| formula | space group | method | remark | result |
|---|---|---|---|---|
| AlCaCsF₆ | F4̄3m, #216 | HSE06 | - | mean atomic volume 16.1 Å3/atom |
| OsNa₃O₆ | P2₁, #4 | r2SCAN | the magnetic order is undecided | maximum local moment m_max 0.77 μ_B; magnetization 0.09 T; energy of the lowest non-ferromagnetic order relative to the ferromagnetic state 0.0 meV per magnetic atom |
| PtOsHf₂Sb₂ | I4̄2d, #122 | rev-vdW-DF2 | - | magnetic moment per atom 0.00 μB per atom |
| LaMnRhGe2 | I-4m2 | r2SCAN | - | mean atomic volume 18.9 Å3/atom |